Calculated properties

Calculations on Bi₂O₆Te(131) [#64] with the study of adsorption in HSE06+D4 (starting from r2SCAN's structures) yield an E_ads(H) from HSE06+D4 of -1.74 eV. Calculations on O₄Pr₄Se₃(010) [#38] with the study of adsorption in HSE06+D4 (starting from r2SCAN's structures) yield an E_ads(H) from HSE06+D4 of -1.88 eV.